compound & space group & system & functional & result \\
\hline
rhombohedral ZnCdSeTe & R3m & +0.8% biaxial strain parallel to (10$\bar{1}$0) & Stillinger-Weber (force field) & energy relative to the unstrained cell 1.098 meV/atom; mean in-plane stress, positive in tension 0.785 GPa \\
HgGa2S2Se2 & C2 & +1.5% shear strain between [100] and [010] & GGA-PBEsol & energy relative to the unstrained cell 0.492 meV/atom; shear stress 0.443 GPa \\
rhombohedral Zn$_{3}$Cd$_{2}$S$_{2}$Te$_{3}$ & R3m & +0.8% biaxial strain parallel to (0001) & Stillinger-Weber (force field) & energy relative to the unstrained cell 1.241 meV/atom; mean in-plane stress, positive in tension 0.905 GPa \\
hexagonal Mn$_{2}$N (dimanganese nitride) & P6$_{3}$/mmc & +3.6% biaxial strain parallel to (0001) & MACE-MPA-0 (machine-learned potential) & energy relative to the unstrained cell 24.64 meV/atom; mean in-plane stress, positive in tension 11.47 GPa \\
wurtzite zinc sulphide & P6$_{3}$mc & under +4.5% shear between [1$\bar{1}$00] and [0001] & vdW-DF3-opt2 & energy relative to the unstrained cell 3.348 meV/atom; shear stress 1.209 GPa \\
rhombohedral Al$_{4}$ZnAs$_{4}$S & R3m & +2.4% biaxial strain parallel to (0001) & r2SCAN+D3(BJ)-ATM & energy relative to the unstrained cell 12.91 meV/atom; mean in-plane stress, positive in tension 3.770 GPa \\
tetragonal SrCdBiF (strontium cadmium bismuth fluoride) & P4/nmm & uniaxial strain ∥ [110]: +2%, transverse dimensions constant & r²SCAN & energy relative to the unstrained cell 2.017 meV/atom; uniaxial stress, positive in tension 1.284 GPa \\
orthorhombic intermetallic Mg$_{3}$Y$_{6}$Al$_{2}$In & Immm & under +3% shear between [010] and [001] & PET-OMAD-S (machine-learned potential) & energy relative to the unstrained cell 3.608 meV/atom; shear stress 1.561 GPa \\
cubic InN (indium(III) nitride) & F$\bar{4}$3m & under uniaxial strain of +2% in the [110] direction & WC & energy relative to the unstrained cell 2.498 meV/atom; uniaxial stress, positive in tension 2.494 GPa \\
orthorhombic Zr$_{2}$TaNbGe$_{2}$ (zirconium tantalum niobium germanide) & Immm & -3% biaxial strain parallel to (001) & PET-OMat-S (machine-learned potential) & energy relative to the unstrained cell 36.82 meV/atom; mean in-plane stress, positive in tension -11.34 GPa \\
rhombohedral MgCd$_{4}$S$_{4}$Se & R3m & +0.8% biaxial strain parallel to (11$\bar{2}$0) & PBEsol+D3 & energy relative to the unstrained cell 0.844 meV/atom; mean in-plane stress, positive in tension 0.704 GPa \\
ZnO & F-43m & -2.4% uniaxial strain along [001] & LDA & energy relative to the unstrained cell 1.220 meV/atom; uniaxial stress, positive in tension -1.192 GPa \\